First-principles data

Calculations on the Ti2ZnSb3 (001) surface (space group #115) with r2SCAN meta-GGA (remark: on (001), next to Sb and Ti) yield a barrier to splitting gaseous H2 in r2SCAN of 1.03 eV, a transition-state energy for splitting H2 in r2SCAN of 1.03 eV and an energy of H2's fragments side by side in r2SCAN of 0.44 eV.
With r2SCAN meta-GGA, we obtain for the Ba2La12PdTe13 (3-1-24) surface (space group #148) (remark: on (3−1−24), next to La and Pd) a barrier to splitting gaseous H2 in r2SCAN of 0.05 eV, a barrier to splitting adsorbed H2 in r2SCAN of 0.22 eV, a transition-state energy for splitting H2 in r2SCAN of 0.05 eV and an energy of H2's fragments side by side in r2SCAN of -1.21 eV.
Calculations on the BiGe4Te5 (112) surface (space group #71) with r2SCAN meta-GGA (remark: on the Bi side of (112), next to Ge) yield a barrier to splitting gaseous H2 in r2SCAN of 0.7 eV and a transition-state energy for splitting H2 in r2SCAN of 0.70 eV.
With r2SCAN meta-GGA, we obtain for the Zr2Si3Te (010) surface (space group #63) (remark: on (010), next to Te and Zr) a barrier to splitting gaseous H2 in r2SCAN of 2.03 eV and a transition-state energy for splitting H2 in r2SCAN of 2.03 eV.
Calculations on the (112) surface of Cu3Ga (space group I4/mmm) with r2SCAN meta-GGA (remark: on (112), next to Cu) yield a barrier to splitting gaseous H2 in r2SCAN of 0.46 eV, a transition-state energy for splitting H2 in r2SCAN of 0.46 eV and an energy of H2's fragments side by side in r2SCAN of -0.21 eV.
With r2SCAN meta-GGA, we obtain for the BaTiN2 (001) surface (space group #61) (remark: on (001), with the saddle 0.42 eV below the gas) a barrier to splitting gaseous H2 in r2SCAN of 0 eV.
With r2SCAN meta-GGA, we obtain for the GaZr2AsSeS (001) surface (space group #115) (remark: on (001), nearest to Se and Zr) a barrier to splitting gaseous H2 in r2SCAN of 1.93 eV, a transition-state energy for splitting H2 in r2SCAN of 1.93 eV and an energy of H2's fragments side by side in r2SCAN of 1.67 eV.
With r2SCAN meta-GGA, we obtain for the Ba28In24OSe19 (001) surface (space group #8) (remark: on the Ba2OSe side of (001), next to Ba and O) a barrier to splitting gaseous H2 in r2SCAN of 0.1 eV, a barrier to splitting adsorbed H2 in r2SCAN of 0.20 eV, a transition-state energy for splitting H2 in r2SCAN of 0.10 eV and an energy of H2's fragments side by side in r2SCAN of -0.21 eV.
Calculations on the (100) surface of Pr3Tb3Al2Br6 (space group Fmmm) with r2SCAN meta-GGA (remark: on the PrTbAlBr side of (100), nearest to Al and Tb) yield a barrier to splitting gaseous H2 in r2SCAN of 0.13 eV, a barrier to splitting adsorbed H2 in r2SCAN of 0.43 eV and a transition-state energy for splitting H2 in r2SCAN of 0.13 eV.
Calculations on the (-121) surface of Y8SiTe7Br2 (space group P-1) with r2SCAN meta-GGA (remark: on (−121), next to Si and Y) yield a barrier to splitting gaseous H2 in r2SCAN of 0.3 eV, a barrier to splitting adsorbed H2 in r2SCAN of 0.54 eV, a transition-state energy for splitting H2 in r2SCAN of 0.30 eV and an energy of H2's fragments side by side in r2SCAN of -0.06 eV.
With r2SCAN meta-GGA, we obtain for the HfTi2Hg4 (001) surface (space group #107) (remark: on the second side of (001), next to Hg) a barrier to splitting gaseous H2 in r2SCAN of 1.23 eV, a transition-state energy for splitting H2 in r2SCAN of 1.23 eV and an energy of H2's fragments side by side in r2SCAN of 0.78 eV.
With r2SCAN meta-GGA, we obtain for the Th2Ge2SiTe (010) surface (space group #35) (remark: on the second side of (010), next to Te and Th) a barrier to splitting gaseous H2 in r2SCAN of 1.98 eV and a transition-state energy for splitting H2 in r2SCAN of 1.98 eV.